First-principles data

NbC (Fm-3m), interstitial B, most stable site, B next to 3 C and 1 Nb, B taken from α-rhombohedral B / RPBE on rescaled r²SCAN geometries (remark: not checked against measurements; the defect's cell may have distorted, which slightly raises its energy) / solution energy (without zero-point energy): 3.11 eV
RuSi (Pm$\bar{3}$m), tantalum-on-silicon substitution / optB86b-vdW on r²SCAN geometries (remark: not checked against measurements; may not be converged with the cell's size) / solution energy (against bulk Ta and bulk Si): 0.86 eV
Co (Fm$\bar{3}$m), Br–vacancy complex, ferromagnetic, Br next to 12 Co, including the vacancy's formation, Br taken from Br2 gas / PBEsol on rescaled RPBE geometries (remark: not checked against measurements) / solution energy (without zero-point energy): 2.38 eV / solution energy (with zero-point energy from RPBE): 2.39 eV
Mo$_{3}$Si (Pm$\bar{3}$n), tungsten-on-silicon substitution, rich limits set by the pure elements or spontaneous vacancies, ignoring other compounds / RPBE on r²SCAN geometries (remark: not checked against measurements) / solution energy (Mo-rich, W from bulk W): 0.92 eV / solution energy (Si-rich, W from bulk W): 2.14 eV
single Mo interstitial in bond-switching amorphous SiO$_{2}$ of ordinary density, charge +1, Fermi level at mid-gap, mean over cells' lowest sites / r²SCAN+rVV10 on r²SCAN geometries (remark: not checked against measurements; the glass is a bond-switching model) / solution energy (against bulk Mo): 4.13 eV / solution energy (against a free Mo atom): -1.85 eV
Ni$_{2}$Al$_{3}$ (P$\bar{3}$m1), V_Al–Ar complex, the lowest of the inequivalent Al sites, Ar next to 5 Al and 2 Ni, host Ni displaced off the lattice sites, including the vacancy's formation, Ar taken from Ar gas, removed Al referred to the pure element / r²SCAN+rVV10 on rescaled r²SCAN geometries (remark: not checked against measurements) / solution energy (without zero-point energy): 6.37 eV / solution energy (with zero-point energy from r2SCAN): 6.40 eV
AuAl$_{2}$ (Fm$\bar{3}$m), tantalum-on-gold substitution / PBEsol on r²SCAN geometries (remark: not checked against measurements) / solution energy (against bulk Ta and bulk Au): 4.27 eV
Ru$_{2}$Al$_{3}$ (I4/mmm), V_Ru–C complex, C next to 4 Ru and 1 Al, one Al atom moved from its own site to a site of Ru, including the vacancy's formation, C taken from diamond, removed Ru referred to the pure element / r²SCAN+rVV10 on rescaled r²SCAN geometries (remark: not checked against measurements) / solution energy (without zero-point energy): 3.85 eV
Ti$_{2}$CN (I4$_{1}$/amd), gallium-on-nitrogen substitution, an ordered alloy / RPBE on r²SCAN geometries (remark: not checked against measurements) / solution energy (against bulk Ga and N2): 5.95 eV
TaB2 (P6/mmm), interstitial Na / RPBE on r²SCAN geometries (remark: not checked against measurements; it pushes an atom of B off its site) / solution energy (against bulk Na): 11.43 eV
Ti$_{3}$SiC$_{2}$ (P6$_{3}$/mmc), gallium-on-carbon substitution / r2SCAN (remark: not checked against measurements) / solution energy (against bulk Ga and diamond): 4.64 eV
Mo3Al (Pm-3n), Re on Mo's site, rich limits set by the pure elements or spontaneous vacancies, ignoring other compounds / PBEsol on r²SCAN geometries (remark: not checked against measurements) / solution energy (Mo-rich, Re from bulk Re): 0.10 eV / solution energy (Al-rich, Re from bulk Re): -0.22 eV